Simulation summary

rhombohedral AlCdInO4 (space group #160) by PBE+D3 (remark: doubtful: the differences between the cells may be largely numerical noise or rounding) → directionally averaged hole effective mass (harmonic mean) 3.006 m_0
Co5Pd (space group R32) by SevenNet-0 (machine-learned potential) → lowest zone-center optical phonon frequency (negative if imaginary) 88.50 cm⁻¹